crystal & theory & d_min(C–Ir), adsorbate C to surface Ir [Å] & d_min(O–Ir), adsorbate O to surface Ir [Å] & C–H bond length in the adsorbate [Å] & C–O bond length in the adsorbate [Å] \\
\hline
HCO adsorbed on the Ir(111) surface & rev-vdW-DF2 & 1.95 & 2.15 & 1.11 & 1.26 \\